Computed values

Q: What does HSE06 give for cubic Ti₆PtAl (Pm3̄) (remark: without LO-TO splitting)?
A: The highest-frequency Γ mode without LO–TO splitting is 345 cm-1.

Task: estimate the r2SCAN result for tetragonal CsRb₂KH₄ (P4/mmm) (-1.5% isotropic strain within the (001) plane) (remark: without LO-TO splitting).
Answer: highest-frequency Γ mode without LO–TO splitting 680 cm-1

Task: estimate the HSE06 result for tetragonal GdSnN (P4/nmm) (under 1 GPa pressure) (remark: without LO-TO splitting).
Answer: highest-frequency Γ mode without LO–TO splitting 531 cm-1

Q: What does HSE06 give for orthorhombic CrIr₅ (Cmmm) (remark: without LO-TO splitting)?
A: The highest-frequency Γ mode without LO–TO splitting is 265 cm-1.

Q: What does PET-MAD-S 1.6 (machine-learned potential) give for trigonal NaSnIrH₆ (P3m1) (remark: without LO-TO splitting)?
A: The highest-frequency Γ mode without LO–TO splitting is 2119 cm-1.

Task: estimate the MACE-MPA-0 (machine-learned potential) result for tetragonal Ru₂Al₃ (I4/mmm) (remark: without LO-TO splitting).
Answer: highest-frequency Γ mode without LO–TO splitting 361 cm-1

Task: estimate the HSE06 result for MgPtPd2 (P4/mmm) (-1% biaxial strain in the (001) plane) (remark: without LO-TO splitting).
Answer: highest-frequency Γ mode without LO–TO splitting 257 cm-1

Task: estimate the r2SCAN result for tetragonal LaCoAs (I4₁md) (remark: without LO-TO splitting).
Answer: highest-frequency Γ mode without LO–TO splitting 249 cm-1

Q: What does r2SCAN+D3(BJ)-ATM give for orthorhombic YAgSSe (Cmm2) (uniaxial [010] strain of +0.75%) (remark: without LO-TO splitting)?
A: The highest-frequency Γ mode without LO–TO splitting is 304 cm-1.

Task: estimate the PBEsol result for cubic zinc hexafluorotitanate (Fm3̄m) (remark: without LO-TO splitting).
Answer: highest-frequency Γ mode without LO–TO splitting 668 cm-1

Task: estimate the r2SCAN result for Pb3SnS4 (R-3m) (+2.4% biaxial strain in the (0001) plane, other dimensions held) (remark: without LO-TO splitting).
Answer: highest-frequency Γ mode without LO–TO splitting 223 cm-1

Q: What does r2SCAN+D3(BJ) give for rhombohedral zirconium ditelluride (R3̄m) (remark: without LO-TO splitting)?
A: The highest-frequency Γ mode without LO–TO splitting is 215 cm-1.

Task: estimate the PET-OMat-S (machine-learned potential) result for cubic ScZrAl₄ (F4̄3m) (remark: without LO-TO splitting).
Answer: highest-frequency Γ mode without LO–TO splitting 475 cm-1

Q: What does MACE-MPA-0 (machine-learned potential) give for Pd2AgSn (P4/mmm) (remark: without LO-TO splitting)?
A: The highest-frequency Γ mode without LO–TO splitting is 143 cm-1.

Q: What does PBEsol give for L12 TiCo₃ (-2.4% isotropic strain within the (111) plane) (remark: doubtful: the cells may be in different spin or electronic states, so their differences needn't come from the stated change; without LO-TO splitting)?
A: The highest-frequency Γ mode without LO–TO splitting is 313 cm-1.

Q: What does r2SCAN give for orthorhombic V₃C₂N (Immm) (+1.5% isotropic strain within the (001) plane) (remark: without LO-TO splitting)?
A: The highest-frequency Γ mode without LO–TO splitting is 685 cm-1.

Q: What does HSE06 give for monoclinic Cs₃Rb₅S₄ (Pm) (remark: without LO-TO splitting)?
A: The highest-frequency Γ mode without LO–TO splitting is 182 cm-1.

Task: estimate the PBEsol result for orthorhombic TaNb₃AsSb₃ (Pmm2) (remark: without LO-TO splitting).
Answer: highest-frequency Γ mode without LO–TO splitting 251 cm-1

Task: estimate the PBEsol result for Ti6Nb3NiPd2 (Cmmm) (remark: without LO-TO splitting).
Answer: highest-frequency Γ mode without LO–TO splitting 272 cm-1

Q: What does r2SCAN give for trigonal NaIrS₂ (P3̄m1) (remark: without LO-TO splitting)?
A: The highest-frequency Γ mode without LO–TO splitting is 346 cm-1.

Task: estimate the r2SCAN result for rhombohedral Hg₅SSe₃Te (R3m) (remark: without LO-TO splitting).
Answer: highest-frequency Γ mode without LO–TO splitting 248 cm-1

Task: estimate the HSEsol result for tetragonal MgYZn₂Hg (I4̄m2) (remark: without LO-TO splitting).
Answer: highest-frequency Γ mode without LO–TO splitting 251 cm-1

Task: estimate the optB88-vdW result for cubic magnesium peroxide (remark: without LO-TO splitting).
Answer: highest-frequency Γ mode without LO–TO splitting 852 cm-1

Task: estimate the SevenNet-0 (machine-learned potential) result for tetragonal KHCl₂ (I4/mcm) (remark: without LO-TO splitting).
Answer: highest-frequency Γ mode without LO–TO splitting 813 cm-1

Task: estimate the PBEsol result for cubic ZrV₄W (F4̄3m) (under 6 GPa pressure) (remark: without LO-TO splitting).
Answer: highest-frequency Γ mode without LO–TO splitting 374 cm-1

Q: What does PET-MAD-S 1.6 (machine-learned potential) give for monoclinic AlIn₃P₃Sb (Pm) (uniaxial [100] strain of -1.2%) (remark: without LO-TO splitting)?
A: The highest-frequency Γ mode without LO–TO splitting is 414 cm-1.

Q: What does PBEsol give for Nb3Ni2 (I4/mmm) (on the lattice of Nb3Pd2) (remark: without LO-TO splitting)?
A: The highest-frequency Γ mode without LO–TO splitting is 178 cm-1.

Q: What does r2SCAN give for monoclinic PbZnSe₂ (Cm) (cell parameters taken from CdZnSe₂) (remark: without LO-TO splitting)?
A: The highest-frequency Γ mode without LO–TO splitting is 263 cm-1.

Task: estimate the PBEsol result for tetragonal Pb₂Si (I4̄m2) (remark: without LO-TO splitting).
Answer: highest-frequency Γ mode without LO–TO splitting 284 cm-1

Q: What does PBEsol give for monoclinic SrCaY₂Au₄Zn₄ (C2/m) ((001) biaxial strain, ε_∥ = +2.4%, ε_⊥ = 0) (remark: without LO-TO splitting)?
A: The highest-frequency Γ mode without LO–TO splitting is 175 cm-1.

Q: What does PBEsol give for monoclinic Mg₆Zr₂NbPb₃ (C2/m) (remark: without LO-TO splitting)?
A: The highest-frequency Γ mode without LO–TO splitting is 281 cm-1.

Task: estimate the LDA result for orthorhombic SrCaMgAsBi (Cmc2₁) (remark: without LO-TO splitting).
Answer: highest-frequency Γ mode without LO–TO splitting 270 cm-1